1. Ta2O5 (amorphous), reaction Ta-O + HBr → Ta-Br + H-O of one molecule with one Ta-O bond, one representative site, d(Ta–O) = 1.81 Å, ∠Ta–O–Ta = 141°, attacked Ta bound to 5 O, leaving O to 2 Ta: PBE0-D3(BJ) on r²SCAN+rVV10 geometries (remark: a learned potential made the glass; the molecule splits at another bond first; the attacked bond doesn't fully break; the search may have missed a lower form) calculated Eg (supercell, Γ, product state) 5.41 eV
2. ruthenium metal (Ru) [#194], complex of an interstitial H atom and a substitutional S_Ru defect, 96-site supercell, pair separation 4.29 Å, 1 common host neighbor, H coordinated by 6 Ru: r2SCAN V_rel(pair) − ΣV_rel(isolated defects) 0.0 Å3, maximum displacement d_max of the host atoms 0.07 Å, net Bader charge of hydrogen -0.20 e, shortest H-Ru interatomic distance 1.91 Å, net Bader charge of sulfur -0.54 e, shortest S-Ru interatomic distance 2.35 Å
3. gaseous OsCl3, name: osmium trichloride: binary-encounter-Bethe (BEB) theory on G0W0 levels//ωB97X-D3(BJ) (remark: not checked against measurements) peak electron-impact TICS 16.0 Å², electron kinetic energy at the ionisation cross-section peak (E_peak) 70 eV
4. Al(CH3)2/Al-terminated θ-CuAl2(001) with 2.2 hfac nm⁻² preadsorbed, 1.83 nm² cell, hfac: hexafluoroacetylacetonate: r²SCAN+rVV10//rev-vdW-DF2 (remark: the same calculation in rev-vdW-DF2 missed its lab check on clean surfaces; the layer rearranges into a lower form than its reference; the layer has a lower arrangement that the search missed; the search may have missed a lower arrangement of the layer) E_f [reference phases: Al(s), CH4(g), H2(g)] 0.61 eV
5. non-crystalline Ga-Zn oxide of metal composition Ga:Zn = 2:1, O atom (bonded to 2 Ga and 1 Zn at 1.81 to 2.45 Å), pristine, quenched model 6: LAK on r²SCAN geometries (remark: such values missed their lab check; a learned potential made the glass) ¹⁷O QCC (C_Q) 4.10 MHz
6. otherwise H-covered Ge(110), band of the Ge-H stretch of GeH bonded to three Ge (one mode per cell) beside the reacting site before the step SiH3CH3(g) → SiH2CH3* + H* (at two bonded surface atoms (bare Ge and bare Ge)), 1.4 nm² cell: rev-vdW-DF2 ω_harm 1924 1/cm
7. a-InGaZnO (In:Ga:Zn = 3:2:1), In atom (bonded to 5 O; 2.50 Å from the defect) at interstitial H (charge -1; as a hydroxyl; nearest metals In at 2.4 Å, Zn at 2.4 Å, In at 2.5 Å, Ga at 2.6 Å and In at 3.1 Å): LAK on r²SCAN geometries (remark: such values missed their lab check, which had only other elements; a learned potential made the glass; metals trap two of the electrons, and in HSE06 such forms are almost never as stable as charge +1) C_Q(¹¹⁵In) 101 MHz
8. a-InGaZnO4 (cooling rate 270 K/ps), O atom (neighbours Ga at 1.92 Å (which has 4 O), Zn at 1.96 Å (4 O), Zn at 2.07 Å (4 O), Zn at 2.08 Å (4 O); 2.9 Å from the defect) at an O vacancy (charge +2; the missing O was bonded to 2 In and 2 Zn; nearest metals In at 2.4 Å, Zn at 2.4 Å, In at 2.4 Å, Zn at 2.5 Å and Zn at 3.2 Å): LAK with a full core hole on r²SCAN geometries (remark: such values missed their lab check; a learned potential made the glass) shift in the O K-edge absorption threshold with respect to the same atom without the defect 0.29 eV, O K-edge absorption centroid shift relative to the same atom without the defect -0.19 eV
9. SiCl4* scission to SiCl3* + Cl* on Si-terminated NiSi2 (111) precovered by 5.2 Cl nm⁻², A = 1.15 nm²: optB88-vdW//rev-vdW-DF2 (remark: the same calculation in rev-vdW-DF2 missed its lab check on clean surfaces' barriers) transition-state energy relative to the adsorbed reactant 1.33 eV, Ea,rev (from separately adsorbed products) 1.53 eV, transition-state energy referenced to the vapour-phase reactant 0.62 eV
10. amorphous In-Ga-Zn oxide (In:Ga:Zn = 5:1:6), O atom (neighbours Zn at 1.96 Å (which has 4 O), Zn at 2.02 Å (4 O), Zn at 2.08 Å (3 O), In at 2.26 Å (6 O); 2.35 Å from the defect) at an O vacancy (charge 0; the missing O was bonded to 4 Zn; nearest metals Zn at 1.6 Å, Zn at 1.6 Å, Zn at 1.7 Å, Zn at 2.1 Å and Ga at 3.5 Å): LAK with a full core hole on r²SCAN geometries (remark: such values missed their lab check; a learned potential made the glass) shift in the O K-edge absorption threshold with respect to the same atom without the defect -0.04 eV, O K-edge absorption centroid shift relative to the same atom without the defect 0.02 eV
11. (Ca, Ta):ZrO2, antipolar orthorhombic Pbca, Ca/(all cations) = 6.25%, Ta/(all cations) = 12.5%, 0 GPa, Zr26Ta4Ca2O64 quasirandom supercell, single configuration: HSE06 on r²SCAN+rVV10 geometries (remark: not checked against measurements) energy relative to the polar orthorhombic Pca2_1 phase -2.8 meV per formula unit
12. bixbyite indium(III) oxide [#206], Al_In-Ga_In, charge +1, spin 1/2, on the In site with 6 O at a mean 2.18 Å and the In site with 6 O at a mean 2.19 Å, about C1 symmetry, nucleus: In with 6 O at 2.12 to 2.22 Å, 2.22 Å from the atom with the most spin: DD-PBE0 on HSE06 geometries indium-115 quadrupole coupling constant eQV_zz/h -114 MHz, Voronoi spin population of the atom -0.007 electrons
13. Rh atom dissolved interstitially in amorphous Si2N2O, EF = Eg/2 above the VBM: DD-PBE0 on r²SCAN geometries (remark: not checked against measurements; a learned potential made the glass; no lower charge was tried; the guest binds to a flaw of the glass in some cells) lowest-energy charge state 0.00 e
14. ruthenium aluminide (RuAl) [#221], Mn_Al–Mn_Al defect pair, CsCl-type, 108 sites, relaxed pair distance 5.18 Å, unrelaxed site spacing 5.17 Å, sharing 1 host nearest neighbour, parallel spins: r2SCAN Mn site moment, m(Mn) 3.14 Bohr magnetons
15. Zr atom occupying an Ti site in amorphous TiB2, site-averaged: r2SCAN (remark: a learned potential made the glass) QB(Zr) 1.52 e, V_Bader(Zr) 12.6 Å3, magnetic moment of the zirconium atom, m(Zr) 0 Bohr magnetons, NN distance around Zr 2.35 Å
16. non-crystalline In-Ga oxide of metal composition In:Ga = 1:2, O atom (bonded to 2 In and 2 Ga; 3.09 Å from the defect) at interstitial H (charge -1; as H on metal; nearest metals Ga at 1.7 Å, Ga at 1.9 Å, In at 3.3 Å, Ga at 3.4 Å and Ga at 3.4 Å): HSE06 on r²SCAN geometries (remark: such values missed their lab check; a learned potential made the glass; usually not the lowest form at this charge) ¹⁷O QCC (C_Q) -3.62 MHz
17. InP(110) at zero adsorbate coverage, etch step Br2(g) → Br (on 1 In) + Br (on 1 P) (Br2 breaking its Br-Br bond), cell area 1.47 nm²: r²SCAN+rVV10 (remark: the saddle may be that of another motion) QTAIM charge of the reacting In atom in the transition state 0.95 e
18. amorphous In-Ga-Zn oxide (In:Ga:Zn = 1:4:1), In atom (bonded to 7 O at 2.07 to 2.50 Å), defect-free, quenched sample 5: LAK on r²SCAN geometries (remark: such values missed their lab check, which had only other elements; a learned potential made the glass) C_Q(¹¹⁵In) 182 MHz
19. AlOs [#221], vacancy-mediated La diffusion, replacing aluminum, with an aluminum-site vacancy as its partner: optB86b-vdW on r²SCAN geometries (remark: the same calculation in r2SCAN missed its lab check; an upper bound) Q at fixed vacancy concentration 3.18 eV
20. an extra Br atom in amorphous Ru50Ta50, in one cell, at the highest saddle of the easiest endless path, with nearby atoms Ru 2.43, Ta 2.49, Ta 2.50, Ru 2.53, Ta 2.62, Ru 2.70, Ru 2.76 Å away, without zero-point energy: RPBE on rescaled r²SCAN geometries (remark: not checked against measurements; a most stable site has a host atom moved to another place, and a lower one may have been missed; for H in metallic glasses such barriers are mostly above the measured ones; a learned potential made the glass) diffusion energy barrier 2.17 eV
21. am-Al2O3 with a surface OH concentration of 7.2 per nm², C atom (in a molecule with no bond to the surface; bonded to 3 H and C; one of 2 alike) of intact adsorbed tricarbonyl(2,3-dimethylbutadiene)ruthenium, at a coverage of 0.90/nm²: PBEsol ΔSCF on r²SCAN+rVV10 geometries (remark: not checked against measurements; one small patch, and a learned potential made the glass; the surface is metastable, as it has a lower form) core-level C 1s binding-energy shift (relative to C bonded to 3 H and C in gaseous Ru(dmbd)(CO)3) -0.64 eV
22. non-crystalline In-Zn oxide of metal composition In:Zn = 1:2, O atom (bonded to 2 In and 3 Zn; 2.84 Å from the defect) at an O vacancy (charge +2; the missing O was bonded to 2 In and 2 Zn; nearest metals In at 2.4 Å, Zn at 2.5 Å, Zn at 2.7 Å, In at 2.8 Å and Zn at 2.9 Å): r2SCAN (remark: not checked against measurements; a learned potential made the glass; includes a lasting rearrangement of the glass; without the cell's charged background, about 0.2 eV higher per unit of positive charge; with the core hole its sign may differ) initial-state O 1s core-level binding energy shift relative to the O average in the defect-free film 0.31 eV, O 1s binding energy shift in the initial-state approximation, relative to the same atom without the defect -0.05 eV
23. beta-Ga2O3 [C2/m], Ca on Ga's site next to In on Ga's site, charge 0, spin 1/2, on the Ga site with 6 O at a mean 2.00 Å and the Ga site with 6 O at a mean 2.00 Å, about C1 symmetry, nucleus: Ga with 6 O at 1.93 to 2.06 Å, 2.06 Å from the atom with the most spin: HSE06 ⁶⁹Ga quadrupolar coupling constant CQ 16.3 MHz, η 0.89, Voronoi spin population of the atom -0.005 electrons, s-orbital spin population in the atom's PAW sphere -0.003 electrons, site-projected net spin of p character (PAW sphere) -0.005 electrons
24. non-crystalline In-Ga oxide of metal composition In:Ga = 2:1, O atom (bonded to 2 In and 1 Ga; 2.48 Å from the defect) at interstitial H (charge +1; as a hydroxyl; nearest metals Ga at 2.4 Å, In at 2.6 Å, Ga at 2.9 Å, In at 2.9 Å and In at 3.1 Å): HSE06 on r²SCAN geometries (remark: such values missed their lab check; a learned potential made the glass) ¹⁷O QCC (C_Q) 5.67 MHz
25. non-crystalline Ga-Zn oxide of metal composition Ga:Zn = 5:1, Ga atom (bonded to 5 O; 3.57 Å from the defect) at two interstitial H from a split H2 (charge 0; as one H on metal and a hydroxyl; the metals nearest to either H are Ga at 1.6 Å, Ga at 2.4 Å, Ga at 2.5 Å, Zn at 2.8 Å and Ga at 3.0 Å): HSE06 on r²SCAN geometries (remark: such values missed their lab check; a learned potential made the glass; the sign means little, as η is near 1) nuclear quadrupole coupling constant C_Q of ⁷¹Ga 14.2 MHz
26. ordinary Si-N bond near the interface of Si3N4 with Si(001), 1.8 Å into the amorphous Si3N4 from interface 1, total charge 0, reaction: among the atoms of Si-N + H2O, a step that breaks Si-N and O-H and forms Si-O and N-H: HISS (remark: one path at one site in one model; a more direct path may be much lower; more than one step, with one saddle converged; not checked against measurements) activation barrier in the forward direction 1.40 eV, backward barrier 1.72 eV
27. Mg-Ti co-doped wurtzite GaN with 16.7% Mg and 16.7% Ti on the cation sites, (0001) thin film under +2% biaxial strain, one quasirandom Ga32Mg8Ti8N48 supercell, monodomain state: LDA (remark: the same calculation in r2SCAN+rVV10 missed its lab check) piezoelectric strain coefficient d33,f of a clamped thin film, normal to the film plane 7.15 pm/V
28. Rh(EtCp)(chd) adsorbed on Rh(100), chd: 1,3-cyclohexadiene: rev-vdW-DF2 (remark: this method missed its lab check on binding energies) harmonic Gibbs free energy of adsorption at 10 Pa and 200 °C -0.58 eV, harmonic Gibbs free energy of adsorption at 10 Pa and 300 °C -0.30 eV, harmonic Gibbs free energy of adsorption at 10 Pa and 400 °C -0.03 eV
29. single N adatom on the uncovered anatase TiO2(101) surface: PBEsol (remark: not checked against measurements) adatom adsorption energy E_ads (gas-phase atom as zero, negative if bound) -2.903 eV
30. α-cristobalite SiO2(101) with a single-silanol surface concentration of 4.9 × 10¹⁴ cm⁻², reaction O-W(NtBu)2(NMe2)* + NH3 → O-W(NtBu)(NH2)(NHtBu)(NMe2)* (addition across a double bond; following O-H* + W(NtBu)2(NMe2)2 → O-W(NtBu)2(NMe2)* + HNMe2; the grafted W is bonded to one O of the surface), simulation cell of area 1.63 nm²: r²SCAN+rVV10 (remark: charges from the smooth valence density) Bader atomic charge on the reacting W centre at the saddle point 2.52 e, Bader atomic charge on the reacting H centre at the saddle point 0.51 e
31. GaN, layered hexagonal, buckling suppressed by constraint, Fe dopant on 4.17% of cation sites, 0 GPa, Ga46Fe2N48 quasirandom supercell, single configuration: HSE06 on r²SCAN+rVV10 geometries (remark: this method missed its lab check) calculated band gap Eg (counting any defect levels) 2.72 eV
32. perovskite BaZrO3 with 1 La for Ba and 1 K for Ba in 8 formula units, lowest arrangement found, stress-free, space group P-4m2: r²SCAN+rVV10 (remark: not checked against measurements) mean distance between zirconium and its coordinating neighbours 2.099 Å, smallest nearest-neighbor distance around Zr 2.084 Å, ECN of Zr 6, largest Zr displacement magnitude u_max from ideal positions 0.02 Å, largest O displacement magnitude u_max from ideal positions 0.36 Å